[revTPSS] ordered Ta0.5Nb0.5N (Cm) (remark: doubtful: it includes the strain energy of another functional's geometry): formation energy per atom = -0.72 eV/atom
[PBEsol] Sr2SnH8 (C2/m): average volume per atom = 14.2 Å³/atom
[MS0] ZrNi2Cu (I4/mmm): calculated E_gap = 0.00 eV
[PBEsol] NpPt2Ge2 (I4/mmm) (remark: not the ground state): formation energy per atom = -0.38 eV/atom
[r²SCAN] CrRuIr2 (P4/mmm) (remark: doubtful): B_0 = 280 GPa
[r²SCAN+SOC] La2Ir4GaGe3 (P-4m2): average volume per atom = 18.7 Å³/atom
[rVV10] Co3CuSn4 (P3m1) (remark: doubtful: it relaxed to a cell whose proportions differ from the given one's by over 8%): total magnetic moment per atom = 0.46 μB/atom
[PBEsol] YPdGeSi (Cmcm): average volume per atom = 18.3 Å³/atom
[r²SCAN] Sc3Pd2Sn4 (P-6): density of electronic states g(E) within roughly 0.2 eV on either side of the Fermi level = 0.662 states/eV per atom, elastic stiffness coefficient c11 = 85.08 GPa, elastic stiffness coefficient c12 = 135.7 GPa, elastic stiffness coefficient c13 = 66.22 GPa, elastic stiffness coefficient c33 = 122.2 GPa, elastic stiffness coefficient c44 = 29.07 GPa
[PBEsol] Ru2CoNi4 (Imm2): density of electronic states g(E) within roughly 0.2 eV on either side of the Fermi level = 1.461 states/eV per atom, spin polarization around the Fermi energy = -18.46 %, max. atomic spin moment m_s = 1.132 μB
[PBEsol] Sn4PbSe5 (I4/m), +2.4% uniaxial strain along [100]: average volume per atom = 27.2 Å³/atom
[PBEsol] YSc2Al2N5 (R3m): formation energy per atom = -1.63 eV/atom